Calculated properties

## Ga2O3 with an amorphous structure, O atom (bonded to 3 Ga at 1.82 to 1.98 Å), defect-free, melt-quenched sample 8
HSE06 on r²SCAN geometries results
remark: such values missed their lab check; a learned potential made the glass
electric quadrupole coupling constant C_Q of the O-17 nucleus: 5.92 MHz

## Ti5Si3 (P63/mcm), Rh on Ti's site, the lowest of the inequivalent sites
optB86b-vdW on r²SCAN geometries results
remark: not checked against measurements
dissolution energy of Rh with elemental bulk Rh and Ti as reference states: 0.06 eV

## (La, Li) co-doped BaZrO3 perovskite (1 La and 1 Li on Ba sites per 8 f.u.), lowest in energy of the configurations tested, no applied stress, space group Pm
r²SCAN+rVV10 results
remark: not checked against measurements
O character of the VBM: 0.98
Zr-projected weight of the conduction band edge: 0.85
O-projected weight of the conduction band edge: 0.07
Ba-projected weight of the conduction band edge: 0.05

## the reaction Ti(N(CH3)2)2Cl2* → Ti(CH3NCH2)(N(CH3)2)Cl2* + H* on Al-terminated Al3Ti(110) precovered with 2.9 CH3CH(CH2)CH3 per nm², 1.4 nm² cell
RPBE//rev-vdW-DF2 results
remark: the layer rearranges into a higher form than its reference, and a lower one may exist; the search may have missed a lower arrangement of the layer
saddle-point energy with respect to the gaseous reactant: 3.80 eV
change in apparent activation energy relative to the clean surface, both measured from the gas phase: 2.26 eV

## heavily sulfur-doped 3C-SiC (F-43m, doping concentration 1.5×10²¹ cm⁻³, 3.12% Si-site substitution), ordered neutral dopants, r2SCAN lattice parameters of the pristine host, site symmetry 3m, spin-orbit coupling neglected
HSE06 on r²SCAN geometries results
remark: not checked against measurements
energy shift of the top of the valence band on doping, with the cores of the host atoms lined up: -0.011 eV
unfolded weight at the valence band edge Ev: 91 %
S character of the VBM: 2.6 %
EC(doped) − EC(undoped) with the host cores aligned: 0.120 eV
retained spectral weight at the conduction band minimum (CBM): 79 %
S-projected weight of the conduction-band edge: 6.0 %

## Si3≡Si• dangling bond near the HfSiO4/Si(001) interface, 0.5 Å into the Si from interface 2, the lower (001) face of Si against HfSiO4, total charge 0, reaction: Si• + H2O → Si-OH + H
HISS results
remark: one path at one site in one model; the released atom ends up bonded, not free; an end point may not be fully relaxed; more than one step, with one saddle converged; the path dips below its start; not checked against measurements
forward activation energy: 1.02 eV

## Al2O3/Al0.25Ga0.75N(0001), interstitial H (charge +1; 4.9 Å into the amorphous Al2O3 from the interface at the N face (000-1) of Al0.25Ga0.75N; nearest its centre are H at 0.0 Å, O at 1.0 Å and O at 1.6 Å) in a stack
PBEsol on HSE06 geometries results
remark: atoms' shifts narrowly missed their lab check; one small model of the interface; the glass has partly ordered
initial-state O 1s BE with the defect minus that without it, for one atom 2.6 Å from the defect center: 0.37 eV
initial-state ΔBE(O 1s) due to the defect (single atom, lower ΔBE of 2 site types 2.7 Å from defect center): 0.37 eV
initial-state ΔBE(O 1s) due to the defect (single atom, higher ΔBE of 2 site types 2.7 Å from defect center): 0.60 eV
initial-state ΔBE(O 1s) due to the defect (single atom, lower ΔBE of 2 site types 2.9 Å from defect center): 0.35 eV
initial-state ΔBE(O 1s) due to the defect (single atom, higher ΔBE of 2 site types 2.9 Å from defect center): 0.43 eV
initial-state Al 2p BE with the defect minus that without it, for one atom 3.0 Å from the defect center: 0.49 eV

## *MoO2I2 → *MoOI2 + *O on Mo(110) predosed with oxygen to 10.7 atoms nm⁻², surface cell area 1.12 nm²
harmonic transition-state theory on optB88-vdW//rev-vdW-DF2 results
remark: the same calculation in rev-vdW-DF2 missed its lab check on clean surfaces' barriers; the layer rearranges into a higher form than its reference, and a lower one may exist; it may split as it lands; the layer has a lower arrangement that the search missed; the barrier may be far too high, as the path may not begin at the reactant's lowest pose
log10 k_fwd (s⁻¹) at 200 °C: 7.1
log10 k_fwd (s⁻¹) at 300 °C: 8.0
log10 k_fwd (s⁻¹) at 400 °C: 8.7

## CH3CH2O adsorbed on the Rh(111) surface with 1.9 preadsorbed acetylacetonate ligands per nm², 1.57 nm² cell, acac: acetylacetonate
r²SCAN+rVV10//rev-vdW-DF2 results
remark: the same calculation in rev-vdW-DF2 missed its lab check on clean surfaces; the slab's lower magnetic state isn't used; the clean surface's cell may differ in width
ΔE_ads relative to the clean surface (positive = weaker adsorption): 0.11 eV

## TiSi2 (Fddd), Ta randomly substituted for Ti, c = 2.9/100 per lattice site, or 9% relative to Ti sites only, static ions, directional average
PBEsol + Kubo-Greenwood results
remark: the extrapolation to zero broadening is over 20% unsure; may be somewhat high, as the method gives the perfect crystal a resistivity too
residual resistivity ρ0: 4.4 μΩ cm
specific residual resistivity of the defects ρ0/c: 1.5 μΩ cm per % of sites

## aminated monoclinic HfO2(001), with 3.8 bridging NH2 and 3.8 bridging OH per nm², then modified (NH2 replaced by Cl: 0.9 per nm²), recoil ejection of HfCl from the surface, kick along the outward normal to the group HfCl as a whole, which has 5 Hf-O bonds to the surface and whose Hf lies 2.54 Å below the highest atom, 1.06 nm² cell at 0 K, one trajectory after a recoil of 17.14 eV, the departing fragment being the kicked atoms with any ligands that hung on them, less any that have broken away
r²SCAN molecular dynamics results
remark: may be off, as the trajectory didn't conserve energy well
E⊥ of the departing fragment at 119.8 fs: 5.22 eV
E⊥ of the departing fragment at 142.3 fs: 4.99 eV
E⊥ of the departing fragment at 167.8 fs: 3.86 eV
E⊥ of the departing fragment at 194.8 fs: 3.69 eV
E⊥ of the departing fragment at 221.8 fs: 3.71 eV
E⊥ of the departing fragment at 251.8 fs: 3.16 eV

## bare TiN(100), reaction CoCp2 → Co(C5H5)* + C5H5* (dissociative adsorption), 1.16 nm² cell
transition-state theory on r²SCAN+rVV10 results
remark: this method missed its lab check on barriers; its electronic state is in doubt
common logarithm of the rate constant in s⁻¹ for the adsorbed reactant to cross the barrier at 100 °C: 5.2
common logarithm of the rate constant in s⁻¹ for the adsorbed reactant to cross the barrier at 200 °C: 6.8
common logarithm of the rate constant in s⁻¹ for the adsorbed reactant to cross the barrier at 300 °C: 7.9
common logarithm of the rate constant in s⁻¹ for the adsorbed reactant to cross the barrier at 400 °C: 8.6